Within r2SCAN, selenium on the oxygen site (SeO) in corundum-type Ga2O3 is found to have a nearest-neighbour Se–Ga distance, charge state 0 of 2.22 Å and a Se off-site displacement, q = 0 of 0.14 Å.

Within HSE06 on r²SCAN geometries, a Ga atom (bonded to 4 O; 3.93 Å from the defect) at an O vacancy (charge +2; the missing O was bonded to 1 Ga and 2 Zn; nearest metals Zn at 1.8 Å, Ga at 1.9 Å, Zn at 2.2 Å, Ga at 3.1 Å and Zn at 3.4 Å) in amorphous Ga-Zn oxide (Ga:Zn = 1:2) (remark: such values missed their lab check; a learned potential made the glass; includes a lasting rearrangement of the glass) is found to have a ⁷¹Ga quadrupolar coupling constant C_Q of 13.4 MHz.

A Cl atom (bonded to Mo) of intact adsorbed MoOCl4 on bare, distorted (100) surface of cubic TaN (coverage = 0.65/nm2) was studied in r²SCAN ΔSCF on r²SCAN+rVV10 geometries (remark: not checked against measurements; the thin slab distorts; the surface is metastable, as it has a lower form; partly dissociated, with a bond stretched by over 18%; the slab is probably too thin, so it may be 0.4 eV off; at best metastable, as a reacted form is lower), where its ΔBE(Cl 2p3/2) vs. Cl bonded to Mo in MoOCl4(g) (adsorbate-free surface work function Φ added) equals -5.42 eV, its Cl 2p3/2 BE shift, initial-state part (adsorbate-free surface WF added, reference: Cl bonded to Mo in gas-phase MoOCl4) equals -3.84 eV and its electronic relaxation part of the work-function-corrected chlorine 2p3/2 XPS shift vs. Cl attached to Mo in MoOCl4 vapour (Φ of the adsorbate-free surface added) equals -1.58 eV.

An interstitial palladium atom (Pd_i) in ferroelectric LiNbO3 (R3c, #161) (using elemental reference phases for the atomic chemical potentials) was studied in r²SCAN with HSE06 band edges (remark: a lower state may be missing; the guest may have taken a host atom's site; not checked against measurements), where its energy of defect formation with the Fermi level at the gap centre equals 1.82 eV and its favored charge state for the Fermi level at the gap center equals 3 e.